First-principles data

Compound & Symmetry & System & Theory & Remark & Result & observed \\
\hline
Na2NBr & P-6m2 & - & vdW-DF-C09 & - & D(E) averaged from about 0.4 eV below to about 0.4 eV above E$_{F}$ 0.317 states/eV per atom & - \\
ordered HgSe$_{0.5}$Te$_{0.5}$ & No. 156 & - & DFT (PBEsol) & - & E$_{f}$ -0.2 eV per atom & - \\
diamond cubic Si & Fd-3m & (111) surface, 15.7 Å film, hydrogen-capped & HSE06@PBE & - & calculated direct band gap 2.367 eV & bulk Si (Fd-3m): smallest direct gap = 3.4 eV (300 K) \\
GeTiO3 & R-3 & sheet, 2 layers & r²SCAN+rVV10 & - & cleavage energy E$_{cl}$ 0.3 J/m2 & - \\
B$_{3}$Sb$_{2}$As & No. 44 & (100)-oriented surface, 3.6 Å thick layer & r2SCAN meta-GGA & - & ionization potential (IP) 5.2 eV & - \\
ordered In$_{0.5}$Al$_{0.5}$Sb & No. 156 & neutral v$_{In}$ defect (site 1 of 3), supercell of 36 atoms & DFT (PBEsol) & - & average outward relaxation of the first-neighbor shell around the defect -0.522 Å; maximum displacement of a host atom from its unrelaxed position 0.534 Å & - \\
BN & No. 187 & nanosheet, 3 monolayers & DFT-LDA & - & cleavage energy E$_{cl}$ 0.2 J/m2 & - \\
ZrTaC$_{2}$ & No. 123 & - & DFT (PBE) & - & a 3.247 Å; unit cell dimension c 4.565 Å & - \\
ordered In$_{0.25}$Ga$_{0.75}$As$_{0.25}$P$_{0.25}$Sb$_{0.5}$ & No. 8 & (010)-oriented surface, 6.3 Å thick layer & DFT (PBEsol) & - & conduction band minimum below the vacuum level 4.7 eV & - \\
CdZn$_{2}$O$_{3}$ & No. 156 & In$_{Cd}$ defect (site 2 of 2), substituted fraction x = 1/6 & TPSS & doubtful: it includes the strain energy of another functional's geometry & substitution energy E$_{sub}$ -1.3 eV & - \\
ordered Ba$_{0.5}$Sr$_{0.5}$ZrO$_{3}$ & No. 31 & - & SevenNet-l3i5 (machine-learned potential) & - & E$_{f}$ -3.2 eV per atom & - \\
Ga$_{2}$AlPAs$_{2}$ & No. 44 & - & PBEsol+D3 & doubtful & average electron effective mass 0.34 mₑ & - \\